Relaxed structures from a DFT study of interstitial C near the interface of nitrided SiO2 on 4H-SiC(11-20)

They can include metastable forms and reference structures, such as a clean host or a free molecule. Learned potentials proposed many of the starting structures, and made any amorphous part.

A periodic cell (C69H4N12O60Si107, charge +1, net moment 1 μB), relaxed in r2SCAN:
252
Lattice="10.6618 0 0 0 10.0772 0 0.2082 1.0451 27.3764" pbc="T T T"
C 2.72 2.162 0.582
Si 0.939 2.913 0.646
Si 2.659 0.219 0.668
Si 8.022 0.457 0.729
Si 9.941 5.412 0.689
N 4.462 7.166 0.687
Si 6.234 7.899 0.668
C 6.299 9.752 0.697
Si 6.252 2.891 0.779
Si 4.552 5.27 0.758
Si 0.951 7.88 0.79
N 7.842 2.204 0.908
N 0.871 4.68 0.862
N 6.181 4.662 0.89
N 10.021 7.174 0.874
N 1.026 9.641 0.853
C 0.031 2.166 2.137
C 8.919 4.713 2.132
C 7.157 7.21 2.125
Si 0.075 0.277 2.177
Si 5.377 0.309 2.224
C 5.342 2.191 2.248
Si 3.576 2.781 2.217
Si 8.901 2.821 2.186
C 3.572 4.695 2.219
Si 1.796 5.31 2.225
Si 7.148 5.32 2.202
Si 8.972 7.84 2.161
C 3.613 9.716 2.195
C 8.958 9.739 2.151
C 1.85 7.196 2.261
Si 3.586 7.836 2.278
Si 8.07 0.287 3.746
C 2.684 2.167 3.738
Si 0.904 2.791 3.738
Si 9.804 5.321 3.74
C 4.52 7.205 3.739
C 9.802 7.224 3.74
Si 6.294 7.845 3.739
C 6.286 9.731 3.735
Si 2.705 0.27 3.759
C 8.058 2.188 3.754
Si 6.267 2.803 3.775
C 0.919 4.683 3.758
C 6.277 4.698 3.759
Si 4.49 5.303 3.773
Si 0.929 7.839 3.783
C 0.927 9.73 3.752
Si 0.049 0.278 5.302
Si 5.389 0.277 5.291
C 0.041 2.17 5.284
C 5.373 2.172 5.293
Si 3.592 2.79 5.294
Si 8.93 2.797 5.304
C 3.594 4.681 5.292
C 8.928 4.687 5.28
Si 1.813 5.309 5.301
Si 7.155 5.318 5.302
C 1.827 7.207 5.296
C 7.162 7.213 5.272
Si 3.605 7.834 5.3
Si 8.935 7.838 5.294
C 3.608 9.721 5.284
C 8.937 9.725 5.284
Si 2.715 0.273 6.839
Si 8.048 0.277 6.834
C 2.709 2.167 6.828
C 8.04 2.171 6.835
Si 0.932 2.79 6.834
Si 6.264 2.794 6.838
C 0.933 4.678 6.831
C 6.265 4.683 6.83
Si 4.489 5.309 6.838
Si 9.821 5.313 6.831
C 4.495 7.206 6.822
C 9.826 7.208 6.821
Si 0.94 7.831 6.84
Si 6.271 7.834 6.823
C 0.939 9.72 6.836
C 6.271 9.721 6.82
C 7.163 7.205 8.348
C 5.374 2.167 8.362
C 10.707 2.163 8.367
Si 3.598 2.789 8.38
Si 8.93 2.788 8.382
C 3.599 4.678 8.366
C 8.931 4.677 8.364
Si 1.822 5.308 8.374
Si 7.157 5.312 8.372
C 1.832 7.203 8.361
Si 3.606 7.829 8.374
Si 8.939 7.828 8.367
C 3.604 9.718 8.37
C 8.938 9.717 8.365
Si 10.713 10.347 8.388
Si 5.381 10.351 8.366
C 2.707 2.162 9.919
C 8.038 2.162 9.918
Si 0.927 2.78 9.918
Si 6.261 2.79 9.905
C 0.932 4.669 9.903
C 6.267 4.678 9.903
Si 4.493 5.308 9.908
Si 9.817 5.301 9.912
C 4.504 7.204 9.903
C 9.833 7.197 9.892
Si 0.949 7.822 9.904
Si 6.281 7.828 9.895
C 0.942 9.711 9.93
C 6.274 9.715 9.888
Si 2.718 10.343 9.925
Si 8.051 10.345 9.914
C 5.378 2.171 11.431
C 3.614 4.68 11.439
Si 1.828 5.29 11.44
Si 7.146 5.309 11.449
C 1.844 7.197 11.42
C 7.173 7.206 11.419
Si 8.96 7.823 11.435
C 8.936 9.715 11.45
Si 5.395 10.347 11.427
C 10.7 2.152 11.451
Si 3.588 2.788 11.467
Si 8.916 2.77 11.476
C 8.919 4.664 11.452
Si 3.625 7.822 11.455
C 3.608 9.719 11.463
Si 10.713 10.332 11.49
C 2.664 2.163 13.042
Si 0.888 2.74 13.025
Si 6.249 2.79 12.993
C 0.927 4.645 12.983
C 6.261 4.681 13.024
Si 4.477 5.31 13.005
Si 9.84 5.304 12.967
C 4.549 7.192 13.011
C 9.883 7.192 12.963
Si 0.991 7.809 12.982
Si 6.315 7.817 12.984
C 6.291 9.713 12.962
Si 8.068 10.32 13.025
Si 2.702 10.356 13.017
C 8.018 2.147 13.05
C 0.947 9.696 13.084
N 2.01 7.123 14.241
N 10.574 2.018 14.339
N 5.223 2.157 14.267
N 3.487 4.642 14.316
N 7.318 7.154 14.281
Si 1.878 5.389 14.42
Si 8.93 7.836 14.447
N 9.008 9.598 14.36
Si 5.344 10.469 14.388
Si 3.64 2.889 14.475
C 8.995 4.686 14.55
Si 7.237 5.395 14.477
Si 3.587 7.835 14.479
C 3.646 9.701 14.49
Si 8.991 2.783 14.551
Si 10.601 10.339 14.581
H 3.135 10.053 15.397
O 6.334 10.107 15.601
O 0.912 5.174 15.735
H 8.405 2.289 15.816
O 6.468 4.928 15.821
O 9.64 7.13 15.753
Si 9.973 5.518 15.922
O 4.198 7.303 15.884
O 3.128 2.522 15.992
O 0.458 9.872 16.085
O 4.15 4.671 17.121
Si 5.734 5.032 17.24
Si 6.357 9.983 17.184
Si 3.312 3.323 17.408
O 9.516 5.071 17.408
Si 4.614 7.562 17.422
O 5.086 9.095 17.629
O 7.725 9.284 17.619
Si 0.534 9.937 17.724
O 6.376 1.377 17.801
O 5.826 6.548 17.781
O 0.407 1.416 18.102
O 1.865 3.591 18.05
O 6.387 3.969 18.261
O 1.934 9.387 18.328
O 3.374 7.262 18.412
O 4.182 2.496 18.511
O 10.057 9.132 18.566
Si 5.79 2.541 18.725
Si 0.914 2.661 18.97
Si 9.829 4.99 18.989
Si 8.51 9.254 19.023
O 10.259 3.487 19.4
O 0.401 5.975 19.366
Si 2.715 8.395 19.352
O 7.915 8.001 19.846
O 8.566 5.45 19.904
O 8.24 10.569 19.948
O 3.956 9.119 20.1
O 1.797 2.199 20.24
O 6.25 2.286 20.241
O 1.782 7.783 20.524
Si 0.653 6.676 20.812
Si 8.422 6.808 20.793
Si 7.157 1.153 20.958
O 9.89 7.28 21.317
O 6.12 10.072 21.448
Si 4.542 9.699 21.474
O 3.709 0.968 21.74
Si 2.353 1.813 21.677
O 1.019 5.54 21.927
O 7.425 6.573 22.04
O 7.967 1.895 22.157
O 1.145 0.957 22.383
O 2.714 3.09 22.613
O 9.563 4.068 22.586
O 4.27 8.621 22.662
Si 8.227 3.237 23.024
O 6.902 4.176 22.957
Si 10.795 4.982 23.162
Si 6.806 5.757 23.3
O 5.284 6.294 23.603
C 1.587 8.183 23.604
Si 4.992 7.876 23.885
O 6.474 8.491 24.013
Si 0.985 10.754 23.952
O 10.214 6.184 24.055
Si 2.33 3.207 24.174
O 1.034 4.152 24.221
O 1.617 9.24 24.322
O 10.137 10.798 24.432
O 8.51 2.804 24.575
O 7.676 5.942 24.673
O 1.906 1.734 24.757
O 8.94 8.193 25.034
O 7.598 10.493 25.015
O 3.533 3.727 25.105
Si 9.098 6.577 25.12
Si 8.879 1.372 25.194
Si 7.5 8.903 25.157
O 4.214 8.234 25.285
Si 4.013 3.997 26.612
O 9.492 6.106 26.622
O 6.921 8.425 26.6
Si 3.614 8.84 26.63
O 9.167 1.363 26.779
O 5.577 3.519 26.827
H 0.427 3.643 26.776
O 4.069 5.64 26.826
O 3.617 10.467 26.818
O 2.085 8.385 26.913
H 5.98 1.09 27.187

A periodic cell (C69H4N12O60Si107), relaxed in r2SCAN:
252
Lattice="10.6618 0 0 0 10.0772 0 0.2082 1.0451 27.3764" pbc="T T T"
C 10.325 6.819 0.312
Si 9.949 5.049 0.51
Si 2.734 0.241 0.579
C 2.792 2.155 0.575
Si 1.006 2.778 0.65
Si 1.088 7.902 0.645
Si 6.182 7.846 0.733
C 6.304 9.717 0.716
Si 8 0.443 0.761
Si 6.275 2.894 0.796
N 0.916 4.516 0.831
Si 4.588 5.322 0.782
N 1.105 9.681 0.787
N 7.852 2.188 0.923
N 6.214 4.646 0.905
N 4.628 7.063 0.934
N 9.864 7.763 1.047
Si 0.089 0.225 2.137
C 0.044 2.112 2.143
C 8.935 4.669 2.094
C 3.634 9.679 2.137
Si 5.381 0.291 2.223
Si 3.599 2.778 2.214
Si 8.909 2.775 2.202
C 3.581 4.67 2.22
Si 1.805 5.27 2.17
Si 7.164 5.318 2.205
C 1.843 7.162 2.198
C 7.137 7.211 2.211
Si 3.624 7.769 2.213
C 8.905 9.831 2.248
C 5.358 2.179 2.26
Si 8.807 7.976 2.36
Si 2.713 0.24 3.707
C 2.691 2.143 3.729
Si 0.911 2.767 3.719
C 0.921 4.668 3.731
Si 9.812 5.312 3.698
Si 0.94 7.812 3.728
C 0.933 9.698 3.724
Si 8.039 0.335 3.793
C 8.045 2.213 3.788
Si 6.259 2.813 3.782
C 6.275 4.701 3.766
Si 4.479 5.308 3.766
C 4.476 7.205 3.787
C 9.801 7.219 3.758
Si 6.243 7.835 3.773
C 6.271 9.73 3.761
Si 0.051 0.264 5.275
Si 5.372 0.273 5.292
C 0.041 2.16 5.277
C 5.367 2.168 5.302
Si 3.586 2.779 5.282
Si 8.933 2.807 5.307
C 3.589 4.668 5.292
C 8.933 4.693 5.267
Si 1.81 5.299 5.276
Si 7.153 5.317 5.298
C 1.812 7.195 5.283
C 7.154 7.211 5.295
Si 3.587 7.825 5.303
Si 8.929 7.834 5.31
C 3.595 9.714 5.274
C 8.932 9.724 5.3
Si 2.707 0.267 6.821
Si 8.043 0.275 6.837
C 2.704 2.16 6.828
C 8.038 2.171 6.84
Si 0.929 2.783 6.82
Si 6.258 2.792 6.834
C 0.929 4.672 6.82
C 6.262 4.68 6.832
Si 4.482 5.305 6.829
Si 9.82 5.312 6.816
C 4.484 7.202 6.836
C 9.821 7.205 6.834
Si 0.935 7.824 6.821
Si 6.261 7.83 6.829
C 0.934 9.712 6.826
C 6.263 9.719 6.827
C 5.369 2.165 8.364
C 10.703 2.159 8.363
Si 3.593 2.785 8.37
Si 8.927 2.786 8.376
C 3.595 4.674 8.365
C 8.929 4.675 8.358
Si 1.819 5.303 8.358
Si 7.153 5.309 8.365
C 1.826 7.199 8.354
C 7.158 7.202 8.357
Si 3.601 7.825 8.371
Si 8.933 7.825 8.367
C 3.597 9.715 8.365
C 8.933 9.714 8.371
Si 5.375 10.348 8.36
Si 10.709 10.343 8.373
C 2.703 2.159 9.918
C 8.034 2.161 9.917
Si 0.923 2.778 9.906
Si 6.257 2.788 9.898
C 0.929 4.667 9.896
C 6.264 4.676 9.9
Si 4.489 5.305 9.899
Si 9.815 5.299 9.899
C 4.5 7.202 9.908
C 9.83 7.195 9.895
Si 0.946 7.818 9.893
Si 6.276 7.826 9.893
C 0.938 9.708 9.923
C 6.269 9.714 9.888
Si 2.713 10.34 9.914
Si 8.046 10.344 9.909
C 5.374 2.17 11.428
C 10.697 2.151 11.444
C 3.611 4.679 11.437
C 8.917 4.663 11.445
Si 1.826 5.289 11.428
Si 7.144 5.308 11.437
C 1.841 7.196 11.416
C 7.17 7.205 11.42
Si 8.958 7.822 11.431
C 8.933 9.713 11.448
Si 5.39 10.346 11.418
Si 3.585 2.787 11.46
Si 8.913 2.768 11.466
Si 3.622 7.821 11.452
C 3.603 9.718 11.46
Si 10.71 10.33 11.477
C 8.013 2.144 13.044
C 2.661 2.164 13.044
Si 0.885 2.741 13.013
Si 6.245 2.79 12.983
C 0.927 4.646 12.975
C 6.26 4.68 13.013
Si 4.476 5.309 12.998
Si 9.84 5.303 12.954
C 4.547 7.192 13.017
C 9.883 7.19 12.961
Si 0.99 7.808 12.974
Si 6.313 7.817 12.979
C 6.286 9.712 12.955
Si 8.064 10.317 13.016
Si 2.699 10.356 13.009
C 0.945 9.696 13.076
N 2.009 7.124 14.241
N 10.569 2.022 14.327
N 5.221 2.16 14.261
N 3.489 4.643 14.316
N 7.317 7.155 14.279
Si 1.879 5.388 14.409
Si 8.932 7.832 14.443
N 9.005 9.596 14.354
Si 5.341 10.473 14.373
Si 8.986 2.783 14.538
Si 3.64 2.89 14.473
C 8.994 4.684 14.536
Si 7.238 5.395 14.458
Si 3.585 7.838 14.482
C 3.644 9.704 14.486
Si 10.596 10.345 14.56
H 3.135 10.059 15.393
O 6.344 10.122 15.579
O 0.918 5.164 15.727
H 8.406 2.293 15.808
O 6.457 4.926 15.793
O 9.637 7.116 15.753
Si 9.976 5.504 15.905
O 4.185 7.327 15.904
O 3.15 2.526 16.002
O 0.454 9.902 16.068
O 4.167 4.676 17.141
Si 5.751 5.043 17.222
Si 6.412 10.001 17.157
Si 3.358 3.307 17.425
O 9.536 5.016 17.384
Si 4.654 7.589 17.425
O 5.152 9.113 17.629
O 7.788 9.295 17.555
Si 0.549 9.947 17.7
O 6.456 1.393 17.778
O 5.861 6.56 17.754
O 0.412 1.411 18.141
O 1.929 3.547 18.109
O 6.436 3.991 18.231
O 1.976 9.403 18.236
O 4.261 2.485 18.505
O 3.45 7.311 18.465
O 10.101 9.095 18.534
Si 5.871 2.556 18.704
Si 0.967 2.626 19.03
Si 9.89 4.986 18.958
Si 8.548 9.234 18.973
O 0.442 6.026 19.263
Si 2.755 8.487 19.326
O 10.343 3.511 19.439
O 7.901 7.984 19.768
O 8.632 5.448 19.874
O 8.306 10.554 19.891
O 3.938 9.308 20.051
O 6.373 2.332 20.209
O 1.824 2.113 20.299
O 1.79 7.885 20.48
Si 0.668 6.755 20.697
Si 8.444 6.818 20.735
Si 7.258 1.173 20.916
O 9.909 7.364 21.198
Si 4.602 9.761 21.444
O 6.181 10.128 21.386
Si 2.383 1.804 21.77
O 1.047 5.654 21.83
O 3.777 1.004 21.855
O 7.477 6.537 21.987
O 8.12 1.872 22.094
O 1.213 0.959 22.524
O 4.442 8.551 22.497
O 2.702 3.146 22.626
O 9.743 4.008 22.612
O 7.051 4.119 22.895
Si 8.383 3.182 23.014
Si 0.21 5.093 23.101
Si 6.855 5.698 23.238
O 5.34 6.266 23.516
Si 5.117 7.874 23.792
O 10.14 6.287 23.881
O 6.63 8.392 23.999
Si 1.131 10.837 24.129
Si 2.366 3.411 24.189
O 1.255 4.565 24.206
O 8.654 2.677 24.538
O 7.674 5.859 24.63
O 2.122 9.649 24.551
O 10.271 10.618 24.577
O 1.686 2.101 24.842
O 7.709 10.384 25.035
O 3.644 3.784 25.085
Si 9.106 6.433 25.095
O 4.301 8.384 25.101
Si 8.988 1.26 25.238
Si 7.546 8.805 25.248
O 8.971 8.037 25.271
Si 3.16 9.333 25.755
O 9.53 5.632 26.447
Si 4.076 4.032 26.619
O 3.611 10.714 26.558
O 6.896 8.384 26.658
O 9.183 1.334 26.835
H 0.486 3.477 26.794
O 5.627 3.515 26.833
O 4.133 5.661 26.838
O 2.392 8.515 26.877
H 5.971 11.112 27.205

A periodic cell (C69H4N12O60Si107, charge -1, net moment 1 μB), relaxed in r2SCAN:
252
Lattice="10.6618 0 0 0 10.0772 0 0.2082 1.0451 27.3764" pbc="T T T"
Si 10.448 5.733 0.157
Si 2.602 0.158 0.632
C 2.711 2.111 0.568
Si 0.916 2.867 0.668
Si 6.182 7.806 0.694
C 6.284 9.685 0.71
Si 7.995 0.412 0.77
Si 6.259 2.857 0.81
Si 4.583 5.28 0.809
Si 0.803 7.969 0.805
N 7.832 2.152 0.945
N 0.938 4.606 0.856
N 6.198 4.603 0.924
N 4.6 7.036 0.901
N 9.888 7.233 0.933
N 0.957 9.704 0.892
C 3.593 9.657 2.148
Si 0.021 0.28 2.225
Si 5.352 0.262 2.213
C 10.667 2.149 2.173
Si 3.562 2.746 2.218
Si 8.879 2.84 2.212
C 3.564 4.647 2.247
C 8.881 4.649 2.226
Si 1.798 5.281 2.218
Si 7.186 5.267 2.222
C 1.83 7.182 2.211
C 7.147 7.169 2.168
Si 3.611 7.751 2.206
Si 8.908 7.785 2.225
C 8.92 9.707 2.204
C 5.323 2.145 2.266
Si 2.687 0.223 3.726
C 2.666 2.122 3.744
Si 0.889 2.772 3.738
Si 9.767 5.269 3.7
Si 6.254 7.793 3.736
C 6.249 9.686 3.748
Si 8.03 0.256 3.763
C 8.026 2.138 3.787
Si 6.248 2.775 3.784
C 0.908 4.658 3.763
C 6.239 4.664 3.788
Si 4.469 5.272 3.784
C 4.473 7.174 3.776
C 9.796 7.183 3.777
Si 0.916 7.797 3.761
C 0.907 9.693 3.768
Si 5.363 0.243 5.282
Si 10.69 0.247 5.301
C 5.349 2.136 5.311
C 10.683 2.141 5.297
Si 3.571 2.757 5.287
Si 8.906 2.773 5.302
C 3.567 4.645 5.314
C 8.917 4.658 5.311
Si 1.791 5.279 5.293
Si 7.141 5.28 5.297
C 1.808 7.177 5.303
C 7.143 7.179 5.287
Si 3.585 7.799 5.295
Si 8.921 7.798 5.298
C 3.583 9.689 5.283
C 8.916 9.688 5.305
C 2.688 2.137 6.839
Si 0.912 2.764 6.827
Si 6.244 2.766 6.834
C 0.914 4.652 6.842
C 6.247 4.654 6.845
Si 4.47 5.28 6.833
Si 9.801 5.283 6.829
C 4.477 7.177 6.839
C 9.809 7.178 6.843
Si 0.921 7.801 6.829
Si 6.254 7.802 6.816
C 0.92 9.691 6.847
C 6.25 9.69 6.828
Si 2.694 10.322 6.824
Si 8.028 10.325 6.83
C 8.021 2.141 6.853
C 5.356 2.142 8.372
C 10.689 2.139 8.376
Si 3.58 2.765 8.372
Si 8.912 2.765 8.378
C 3.583 4.653 8.378
C 8.916 4.652 8.381
Si 1.807 5.283 8.364
Si 7.142 5.286 8.365
C 1.817 7.178 8.367
C 7.148 7.18 8.358
Si 3.592 7.804 8.368
Si 8.924 7.803 8.364
C 3.587 9.694 8.373
C 8.921 9.692 8.376
Si 5.364 10.325 8.355
Si 10.696 10.323 8.38
C 2.691 2.141 9.927
C 8.022 2.141 9.927
Si 0.912 2.761 9.909
Si 6.245 2.769 9.897
C 0.92 4.649 9.908
C 6.253 4.657 9.908
Si 4.48 5.287 9.901
Si 9.805 5.281 9.905
C 4.492 7.184 9.913
C 9.821 7.176 9.902
Si 0.937 7.8 9.896
Si 6.268 7.807 9.887
C 0.928 9.69 9.934
C 6.258 9.694 9.891
Si 2.703 10.322 9.915
Si 8.036 10.325 9.906
C 5.364 2.154 11.433
C 3.603 4.664 11.444
Si 1.819 5.275 11.429
Si 7.136 5.293 11.434
C 1.835 7.181 11.423
C 7.163 7.19 11.421
Si 8.951 7.807 11.429
Si 5.381 10.33 11.415
C 10.688 2.136 11.452
Si 3.576 2.772 11.462
Si 8.903 2.753 11.467
C 8.909 4.647 11.455
Si 3.615 7.806 11.45
C 3.595 9.703 11.466
C 8.924 9.698 11.452
Si 10.702 10.316 11.478
C 8.003 2.132 13.05
Si 0.877 2.731 13.014
Si 6.237 2.779 12.98
C 0.921 4.634 12.98
C 6.254 4.669 13.013
Si 4.47 5.297 12.997
Si 9.835 5.29 12.954
C 4.542 7.18 13.019
C 9.878 7.178 12.964
Si 0.985 7.796 12.976
Si 6.307 7.805 12.974
C 6.278 9.699 12.957
Si 2.693 10.345 13.011
Si 8.055 10.304 13.013
C 2.652 2.153 13.053
C 0.939 9.684 13.081
N 2.005 7.116 14.247
N 10.56 2.015 14.33
N 5.214 2.154 14.262
N 3.485 4.635 14.321
N 7.313 7.147 14.279
Si 1.876 5.379 14.407
Si 7.236 5.387 14.447
Si 8.927 7.823 14.439
N 8.997 9.585 14.354
Si 5.338 10.468 14.371
Si 8.977 2.773 14.538
Si 3.635 2.883 14.475
C 8.99 4.675 14.539
Si 3.583 7.83 14.479
C 3.642 9.696 14.491
Si 10.585 10.339 14.553
H 3.132 10.048 15.398
O 6.358 10.148 15.575
O 0.916 5.158 15.728
H 8.403 2.289 15.813
O 6.45 4.924 15.781
O 9.632 7.11 15.754
Si 9.975 5.498 15.901
O 4.188 7.331 15.906
O 3.162 2.533 16.016
O 0.44 9.91 16.065
O 4.174 4.702 17.144
Si 5.759 5.064 17.211
Si 6.43 10.033 17.152
Si 3.37 3.331 17.428
O 9.553 5.017 17.387
Si 4.678 7.608 17.416
O 5.178 9.129 17.613
O 7.813 9.348 17.562
O 5.887 6.582 17.736
Si 0.555 9.972 17.689
O 6.455 1.419 17.785
O 0.438 1.437 18.133
O 1.941 3.578 18.109
O 6.452 4.021 18.219
O 1.984 9.408 18.188
O 4.274 2.523 18.517
O 3.49 7.342 18.476
O 10.116 9.136 18.549
Si 5.886 2.593 18.706
Si 0.987 2.65 19.031
Si 9.922 5.011 18.957
Si 8.564 9.287 18.985
O 0.483 6.044 19.252
Si 2.777 8.533 19.299
O 10.365 3.534 19.448
O 7.918 8.034 19.772
O 8.664 5.494 19.856
O 8.329 10.609 19.903
O 3.933 9.426 19.98
O 6.407 2.402 20.206
O 1.857 2.134 20.288
O 1.827 7.925 20.46
Si 0.711 6.786 20.682
Si 8.483 6.862 20.721
Si 7.283 1.243 20.924
O 9.953 7.408 21.162
Si 4.609 9.809 21.39
O 6.181 10.209 21.358
Si 2.375 1.827 21.778
O 1.09 5.691 21.818
O 3.755 1.001 21.89
O 7.526 6.577 21.97
O 8.141 1.947 22.101
O 4.49 8.509 22.334
O 1.17 1.011 22.497
O 2.696 3.165 22.634
O 9.749 4.105 22.615
O 7.07 4.184 22.916
Si 8.405 3.258 23.031
Si 0.24 5.168 23.105
Si 6.924 5.767 23.251
O 5.405 6.321 23.509
Si 5.185 7.94 23.672
O 10.227 6.421 23.837
O 6.683 8.492 23.861
Si 1.073 10.859 24.102
Si 2.355 3.416 24.203
O 1.251 4.581 24.209
O 2.026 9.626 24.467
O 10.204 10.697 24.518
O 8.669 2.772 24.554
O 7.786 5.965 24.607
O 1.682 2.09 24.837
O 4.403 8.571 24.928
Si 9.184 6.664 25.037
O 7.612 10.524 25.003
O 3.636 3.759 25.097
O 8.971 8.26 25.092
Si 8.943 1.329 25.234
Si 7.508 8.93 25.173
Si 3.052 9.115 25.609
O 2.414 7.692 26.111
O 9.648 6.065 26.457
Si 4.047 3.985 26.65
O 6.869 8.423 26.563
C 1.241 7.942 26.743
O 3.29 10.316 26.704
O 9.161 1.331 26.82
H 0.388 3.598 26.806
O 5.596 3.454 26.852
O 4.129 5.603 26.871
H 5.964 11.095 27.197
